Cs2PdI4 (space group P4/mmm); r2SCAN+rVV10; calculated density: 4.26 g/cm3; energy above the convex hull of competing phases: 33 meV/atom; cohesive energy (E_coh): 2.80 eV per atom